Calculated properties

We ran DFT-PBE on LaBi$_2$O$_4$I in #123 (spin polarization neglected) and found that its density is 7.71 g/cm³ and its cohesive energy is 4.77 eV/atom.

When Na$_2$GaAlTe$_4$ in #121 is calculated with HSEsol, the calculated least direct gap is 1.43 eV, the calculated band gap with spin-orbit coupling is 1.23 eV, the density is 4.85 g/cm³ and the energy above competing phases is 1 meV/atom.